Simulation summary

| crystal | space group | functional | result |
|---|---|---|---|
| cubic Ni6Ga2H | Fm-3m, cubic | DFT-r2SCAN | mean atoms-in-molecules (AIM) basin volume for Ni 10.9 Å³; mean atoms-in-molecules (AIM) basin volume for Ga 11.1 Å³; mean atoms-in-molecules (AIM) basin volume for H 2.7 Å³ |
| orthorhombic Sc3Ir4Si4 | Immm, orthorhombic | DFT-r2SCAN | mean atoms-in-molecules (AIM) basin volume for Sc 10.4 Å³; mean atoms-in-molecules (AIM) basin volume for Ir 22.0 Å³; mean atoms-in-molecules (AIM) basin volume for Si 13.3 Å³ |
| tetragonal Zr2VPt9 | P4/mmm, tetragonal | DFT-r2SCAN | mean atoms-in-molecules (AIM) basin volume for Zr 11.4 Å³; mean atoms-in-molecules (AIM) basin volume for V 9.5 Å³; mean atoms-in-molecules (AIM) basin volume for Pt 17.5 Å³ |
| tetragonal ordered Ni3Ge0.25Si0.75 | P4/mmm, tetragonal | DFT-r2SCAN | mean atoms-in-molecules (AIM) basin volume for Ni 10.4 Å³; mean atoms-in-molecules (AIM) basin volume for Ge 12.2 Å³; mean atoms-in-molecules (AIM) basin volume for Si 10.7 Å³ |
| monoclinic C11H13NO | P21, monoclinic | r2SCAN+rVV10 | mean atoms-in-molecules (AIM) basin volume for C 10.0 Å³; mean atoms-in-molecules (AIM) basin volume for H 6.3 Å³; mean atoms-in-molecules (AIM) basin volume for O 13.8 Å³; mean atoms-in-molecules (AIM) basin volume for N 15.0 Å³ |
| hexagonal SrMnAl9 | P63/mmc, hexagonal | DFT-r2SCAN | mean atoms-in-molecules (AIM) basin volume for Sr 19.3 Å³; mean atoms-in-molecules (AIM) basin volume for Mn 30.6 Å³; mean atoms-in-molecules (AIM) basin volume for Al 16.7 Å³ |
| orthorhombic ZrSn | Pnma, orthorhombic | DFT-r2SCAN | mean atoms-in-molecules (AIM) basin volume for Zr 17.5 Å³; mean atoms-in-molecules (AIM) basin volume for Sn 28.5 Å³ |
| Pt7SnSi2 | I4/mmm | DFT-r2SCAN | mean atoms-in-molecules (AIM) basin volume for Pt 18.5 Å³; mean atoms-in-molecules (AIM) basin volume for Sn 13.9 Å³; mean atoms-in-molecules (AIM) basin volume for Si 7.3 Å³ |
| BaCaMgAsP | Cmc21 | r2SCAN+rVV10 | mean atoms-in-molecules (AIM) basin volume for Ba 29.5 Å³; mean atoms-in-molecules (AIM) basin volume for Ca 14.4 Å³; mean atoms-in-molecules (AIM) basin volume for Mg 7.0 Å³; mean atoms-in-molecules (AIM) basin volume for As 41.5 Å³; mean atoms-in-molecules (AIM) basin volume for P 43.5 Å³ |
| monoclinic La2AuGe | P21/m, monoclinic | DFT-r2SCAN | mean atoms-in-molecules (AIM) basin volume for La 24.5 Å³; mean atoms-in-molecules (AIM) basin volume for Au 31.6 Å³; mean atoms-in-molecules (AIM) basin volume for Ge 31.1 Å³ |
| monoclinic MoZn13 | C2/m, monoclinic | DFT-r2SCAN | mean atoms-in-molecules (AIM) basin volume for Mo 16.1 Å³; mean atoms-in-molecules (AIM) basin volume for Zn 14.9 Å³ |
| monoclinic Cu2Ru3O8 | C2/m, monoclinic | r2SCAN+U | mean atoms-in-molecules (AIM) basin volume for Cu 10.1 Å³; mean atoms-in-molecules (AIM) basin volume for Ru 10.5 Å³; mean atoms-in-molecules (AIM) basin volume for O 11.3 Å³ |
| CrTi2O5 | P-1 | r2SCAN+U | mean atoms-in-molecules (AIM) basin volume for Cr 7.7 Å³; mean atoms-in-molecules (AIM) basin volume for Ti 7.6 Å³; mean atoms-in-molecules (AIM) basin volume for O 12.3 Å³ |
| orthorhombic RhVSe4 | Pmn21, orthorhombic | r2SCAN+rVV10 | mean atoms-in-molecules (AIM) basin volume for Rh 14.7 Å³; mean atoms-in-molecules (AIM) basin volume for V 9.4 Å³; mean atoms-in-molecules (AIM) basin volume for Se 24.5 Å³ |
| triclinic TiSn4O10 | P-1, triclinic | DFT-r2SCAN | mean atoms-in-molecules (AIM) basin volume for Ti 7.0 Å³; mean atoms-in-molecules (AIM) basin volume for Sn 9.8 Å³; mean atoms-in-molecules (AIM) basin volume for O 13.0 Å³ |
| orthorhombic YBiPdSe3 | Cmcm, orthorhombic | r2SCAN+rVV10 | mean atoms-in-molecules (AIM) basin volume for Y 14.7 Å³; mean atoms-in-molecules (AIM) basin volume for Bi 25.8 Å³; mean atoms-in-molecules (AIM) basin volume for Pd 18.3 Å³; mean atoms-in-molecules (AIM) basin volume for Se 29.2 Å³ |